Computed values

Formula	Theory	Remark	Result
surface decomposition of NH3* to NH2* + H* on the Al termination of Al3Ti(110)	rev-vdW-DF2	this method missed its lab check	reaction barrier measured from the adsorbed reactant 1.16 eV; E_a,app (from the gas-phase reactant) 0.33 eV
reaction Ti(CH3CH(CH3)O)(CH3C(CH3)O)* → Ti(CH3CH(CH3)O)* + CH3C(CH3)O* on N/Ti-terminated TiN(100)	optB88-vdW//rev-vdW-DF2	the same calculation in rev-vdW-DF2 missed its lab check	reaction barrier measured from the adsorbed reactant 2.60 eV